- MoSe$_{3}$TeW (P$\bar{6}$m2, no. 187): r²SCAN+rVV10 and r²SCAN (remark: signs depend on the cell's orientation) piezoelectric stress coefficient (e22) 0.13 C/m²
- CaO$_{6}$Y$_{2}$Zr (R3, no. 146): DFT (r2SCAN) (remark: signs depend on the cell's orientation) piezoelectric stress coefficient (e11) -0.12 C/m², piezoelectric stress coefficient (e14) 0.07 C/m², piezoelectric stress coefficient (e15) -0.18 C/m², piezoelectric stress coefficient (e22) -0.01 C/m², piezoelectric stress coefficient (e31) -0.31 C/m², piezoelectric stress coefficient (e33) -0.64 C/m²
- chalcopyrite As$_{2}$GeMg: DFT (r2SCAN) (remark: signs depend on the cell's orientation) piezoelectric stress coefficient (e14) 0.06 C/m², piezoelectric stress coefficient (e36) 0.06 C/m²
- P$_{2}$SbSe$_{6}$Tl (P2$_{1}$, no. 4): r²SCAN+rVV10 and r²SCAN (remark: signs depend on the cell's orientation) piezoelectric stress coefficient (e34) 0.04 C/m², piezoelectric stress coefficient (e36) -0.05 C/m²
- Bi14O16(SeO4)5 (C2): DFT (r2SCAN) (remark: signs depend on the cell's orientation) piezoelectric stress coefficient (e34) -0.21 C/m², piezoelectric stress coefficient (e36) -0.05 C/m²
- EuNa$_{10}$Sn$_{12}$ (I$\bar{4}$3m, no. 217): r²SCAN and PBEsol+U (remark: signs depend on the cell's orientation) piezoelectric stress coefficient (e14) -0.16 C/m²
- AsAuGe (C2, no. 5): DFT (r2SCAN) (remark: signs depend on the cell's orientation) piezoelectric stress coefficient (e14) -0.08 C/m², piezoelectric stress coefficient (e16) 0.11 C/m², piezoelectric stress coefficient (e21) 0.03 C/m², piezoelectric stress coefficient (e22) 0.11 C/m², piezoelectric stress coefficient (e23) 0.04 C/m², piezoelectric stress coefficient (e25) -0.15 C/m²
- O$_{7}$S$_{2}$Sr$_{2}$ (Cm, no. 8): DFT (r2SCAN) (remark: signs depend on the cell's orientation) piezoelectric stress coefficient (e11) 0.10 C/m², piezoelectric stress coefficient (e12) 0.02 C/m², piezoelectric stress coefficient (e13) 0.05 C/m², piezoelectric stress coefficient (e15) -0.05 C/m², piezoelectric stress coefficient (e24) -0.15 C/m², piezoelectric stress coefficient (e26) 0.06 C/m²
- ZnGa2SiAs4 (I-42m): DFT (r2SCAN) (remark: signs depend on the cell's orientation) piezoelectric stress coefficient (e14) 0.14 C/m², piezoelectric stress coefficient (e36) 0.19 C/m²
- CuGaSeTe (I2$_{1}$2$_{1}$2$_{1}$, no. 24): r²SCAN+rVV10 and r²SCAN (remark: signs depend on the cell's orientation) piezoelectric stress coefficient (e14) -0.05 C/m², piezoelectric stress coefficient (e25) -0.07 C/m², piezoelectric stress coefficient (e36) -0.08 C/m²
- As$_{3}$Mg$_{4}$NaO$_{12}$ (I$\bar{4}$2d, no. 122): DFT (r2SCAN) (remark: signs depend on the cell's orientation) piezoelectric stress coefficient (e14) -0.17 C/m², piezoelectric stress coefficient (e36) -0.13 C/m²
- BeCdTe$_{2}$ (I$\bar{4}$2d, no. 122): r²SCAN+rVV10 and r²SCAN (remark: signs depend on the cell's orientation) piezoelectric stress coefficient (e14) 0.05 C/m², piezoelectric stress coefficient (e36) -0.02 C/m²
- Ag$_{2}$SSe$_{2}$Te (Cc, no. 9): r²SCAN+rVV10 and r²SCAN (remark: signs depend on the cell's orientation) piezoelectric stress coefficient (e31) -0.81 C/m², piezoelectric stress coefficient (e32) -0.74 C/m², piezoelectric stress coefficient (e33) -1.30 C/m², piezoelectric stress coefficient (e35) 0.38 C/m²
- MgMnGa4Se8 (P-4): r²SCAN+rVV10 and HSE06 (remark: signs depend on the cell's orientation) piezoelectric stress coefficient (e14) 0.10 C/m², piezoelectric stress coefficient (e15) 0.01 C/m², piezoelectric stress coefficient (e31) -0.01 C/m², piezoelectric stress coefficient (e36) 0.16 C/m²
- BeMgSe$_{2}$ (I$\bar{4}$2d, no. 122): DFT (r2SCAN) (remark: signs depend on the cell's orientation) piezoelectric stress coefficient (e14) 0.04 C/m², piezoelectric stress coefficient (e36) 0.17 C/m²
- InSe$_{3}$ (P1, no. 1): r²SCAN+rVV10 and r²SCAN (remark: signs depend on the cell's orientation) piezoelectric stress coefficient (e31) -0.07 C/m², piezoelectric stress coefficient (e32) -0.15 C/m², piezoelectric stress coefficient (e33) -0.19 C/m², piezoelectric stress coefficient (e34) 0.03 C/m², piezoelectric stress coefficient (e35) -0.16 C/m², piezoelectric stress coefficient (e36) -0.07 C/m²
- Li$_{3}$VO$_{4}$·8H$_{2}$O (P1, no. 1): r²SCAN+rVV10 and r²SCAN (remark: signs depend on the cell's orientation) piezoelectric stress coefficient (e31) -0.03 C/m², piezoelectric stress coefficient (e32) -0.02 C/m², piezoelectric stress coefficient (e33) -0.07 C/m², piezoelectric stress coefficient (e34) -0.06 C/m², piezoelectric stress coefficient (e35) 0.06 C/m², piezoelectric stress coefficient (e36) 0.01 C/m²
- Ag$_{2}$Al$_{2}$S$_{3}$Te (C2, no. 5): DFT (r2SCAN) (remark: signs depend on the cell's orientation) piezoelectric stress coefficient (e34) -0.17 C/m², piezoelectric stress coefficient (e36) -0.14 C/m²
- Ca4MgAl2Si3O14 (P1): DFT (r2SCAN) (remark: signs depend on the cell's orientation) piezoelectric stress coefficient (e31) 0.14 C/m², piezoelectric stress coefficient (e32) 0.16 C/m², piezoelectric stress coefficient (e33) 0.24 C/m², piezoelectric stress coefficient (e34) -0.04 C/m², piezoelectric stress coefficient (e35) -0.15 C/m², piezoelectric stress coefficient (e36) 0.18 C/m²
- wurtzite-kesterite Cu$_{2}$S$_{4}$SiZn: DFT (r2SCAN) (remark: signs depend on the cell's orientation) piezoelectric stress coefficient (e31) 0.01 C/m², piezoelectric stress coefficient (e32) -0.02 C/m², piezoelectric stress coefficient (e33) 0.02 C/m², piezoelectric stress coefficient (e35) 0.04 C/m²
- BaSb (P$\bar{6}$2m, no. 189): r²SCAN+rVV10 and r²SCAN (remark: signs depend on the cell's orientation) piezoelectric stress coefficient (e11) -0.04 C/m²
- AsGa$_{3}$S$_{3}$ (Cm, no. 8): DFT (r2SCAN) (remark: signs depend on the cell's orientation) piezoelectric stress coefficient (e31) 0.02 C/m², piezoelectric stress coefficient (e32) 0.15 C/m², piezoelectric stress coefficient (e33) -0.03 C/m², piezoelectric stress coefficient (e35) -0.02 C/m²
- Ag$_{2}$CdS$_{2}$Se$_{2}$Si (Fmm2, no. 42): DFT (r2SCAN) (remark: signs depend on the cell's orientation) piezoelectric stress coefficient (e15) -0.27 C/m², piezoelectric stress coefficient (e24) 0.24 C/m², piezoelectric stress coefficient (e31) -0.20 C/m², piezoelectric stress coefficient (e32) 0.26 C/m², piezoelectric stress coefficient (e33) 0.03 C/m²
- Ag$_{2}$BaHfS$_{4}$ (I222, no. 23): r²SCAN+rVV10 and r²SCAN (remark: signs depend on the cell's orientation) piezoelectric stress coefficient (e14) 0.12 C/m², piezoelectric stress coefficient (e25) 0.24 C/m², piezoelectric stress coefficient (e36) 0.12 C/m²
- CaAl4S7 (Pmn21): DFT (r2SCAN) (remark: signs depend on the cell's orientation) piezoelectric stress coefficient (e15) 0.35 C/m², piezoelectric stress coefficient (e24) 0.12 C/m², piezoelectric stress coefficient (e31) 0.22 C/m², piezoelectric stress coefficient (e32) 0.20 C/m², piezoelectric stress coefficient (e33) 0.08 C/m²
- Al$_{6}$MgO$_{10}$ (Cm, no. 8): DFT (r2SCAN) (remark: signs depend on the cell's orientation) piezoelectric stress coefficient (e31) -0.02 C/m², piezoelectric stress coefficient (e32) -0.02 C/m², piezoelectric stress coefficient (e33) -0.08 C/m², piezoelectric stress coefficient (e35) -0.02 C/m²
- B$_{7}$ClCo$_{3}$O$_{13}$ (R3c, no. 161): r²SCAN+U and HSE06 (remark: signs depend on the cell's orientation) piezoelectric stress coefficient (e15) -0.16 C/m², piezoelectric stress coefficient (e22) 0.26 C/m², piezoelectric stress coefficient (e31) 0.01 C/m², piezoelectric stress coefficient (e33) 0.32 C/m²
- Ge$_{2}$La$_{6}$S$_{14}$Zn (P3, no. 143): DFT (r2SCAN) (remark: signs depend on the cell's orientation) piezoelectric stress coefficient (e11) 0.10 C/m², piezoelectric stress coefficient (e14) 0.01 C/m², piezoelectric stress coefficient (e15) 0.14 C/m², piezoelectric stress coefficient (e22) 0.10 C/m², piezoelectric stress coefficient (e31) 0.29 C/m², piezoelectric stress coefficient (e33) -0.95 C/m²
- Cu$_{3}$Fe$_{4}$O$_{24}$V$_{6}$ (P1, no. 1): r²SCAN+U and HSE06 (remark: signs depend on the cell's orientation) piezoelectric stress coefficient (e21) -0.04 C/m², piezoelectric stress coefficient (e22) 0.05 C/m², piezoelectric stress coefficient (e23) 0.05 C/m², piezoelectric stress coefficient (e24) 0.10 C/m², piezoelectric stress coefficient (e25) -0.04 C/m², piezoelectric stress coefficient (e26) -0.07 C/m²
- chalcopyrite-type CuN$_{2}$P: DFT (r2SCAN) (remark: signs depend on the cell's orientation) piezoelectric stress coefficient (e14) 0.19 C/m², piezoelectric stress coefficient (e36) 0.11 C/m²
- Zn2ScSbO6 (R3): DFT (r2SCAN) (remark: signs depend on the cell's orientation) piezoelectric stress coefficient (e11) -0.14 C/m², piezoelectric stress coefficient (e14) -0.08 C/m², piezoelectric stress coefficient (e15) -0.43 C/m², piezoelectric stress coefficient (e22) 0.06 C/m², piezoelectric stress coefficient (e31) -1.09 C/m², piezoelectric stress coefficient (e33) -0.27 C/m²
- Hg$_{4}$MgS$_{5}$ (I$\bar{4}$m2, no. 119): r²SCAN+rVV10 and r²SCAN (remark: signs depend on the cell's orientation) piezoelectric stress coefficient (e15) -0.66 C/m², piezoelectric stress coefficient (e31) -0.58 C/m²